First-principles data

With DFT (r2SCAN), we obtain for beryllium on the carbon site in W2C in P-31m (most stable of the symmetry-inequivalent sites) a Be Bader charge of 1.09 e, a local magnetic moment on Be of 0 Bohr magnetons, a trace of the relaxation volume tensor of 3.3 Å^3 and a shortest Be-W interatomic distance of 2.18 angstrom.